Task: estimate the HSE result for V_N near the Al2SiO5/GaN(0001) interface (6.1 Å into the GaN from interface 2, the N face, (000-1), of GaN against Al2SiO5, at a site bonded to 4 Ga) (remark: one site in one model; one charge is only metastable; this method missed its lab check).
Answer: ε(+1/-1) − E_VBM, a-Al2SiO5 4.25 eV and depth of the (+1/-1) defect level below the conduction band edge of amorphous Al2SiO5 1.47 eV